At the r2SCAN+rVV10 level, a free-standing (100) film of 8 cation layers cut from tetragonal (P42/nmc) ZrO2 (indexed on a 3.6 × 3.6 × 5.2 Å cell, with 1 × (O replaced by NH) on each face per 37 Å² cell) (remark: not checked against measurements; it may have no barrier to the lower form; rough, as the bare film leaves this phase; only metastable) shows an energy change from the bare film (per O replaced by NH, taking up NH3 and giving off H2O, negative if favorable) of 1.562 eV.